| Compound | Symmetry | System | Method | Remark | Result |
|---|---|---|---|---|---|
| Pb3SeTe2 | No. 164 | - | DFT-PBEsol | - | volume 31.7 Å³/atom |
| TeAs2 | No. 164 | at 1 GPa | DFT (LDA) | - | volume 23.9 Å³/atom |
| K2Al3 | No. 139 | on the lattice of K2In3 | GW (G0W0@PBE) | - | calculated Eg 0.57 eV |
| Ca2V2Ni11Pd | I4/mmm | at 6 GPa | DFT-PBEsol | - | electronic DOS in a window of about ±0.4 eV centered on the Fermi energy 0.853 states/eV per atom |
| Zr4SnC2Sb | No. 187 | at 9 GPa | AM05 | - | calculated Eg 0.00 eV |
| Ag2Au | No. 164 | - | RPA@PBEsol | doubtful: it includes the strain energy of another functional's geometry | ΔEf -0.02 eV atom⁻¹ |
| ZnV2S6 | No. 12 | - | optB88-vdW | doubtful: it includes the strain energy of another functional's geometry | ΔEf -0.98 eV atom⁻¹ |
| RbKS5 | No. 8 | on the lattice of RbKSe5 | DFT-HSE06 | - | calculated Eg 2.22 eV |
| MoW5Ir4Ni2 | No. 8 | - | DFT-r2SCAN | - | volume 14.4 Å³/atom |
| Rb3RhH6 | No. 225 | - | HSEsol | - | calculated minimum vertical band gap 4.582 eV |
| KLaHf2O6 | No. 38 | - | MACE-MPA-0 (machine-learned potential) | - | lowest ω_opt(Γ) (< 0 if imaginary) -30.77 cm^-1 |
| Fe7Pt9 | I4/mmm | - | SevenNet-0 (machine-learned potential) | not the ground state | volume 14.1 Å³/atom |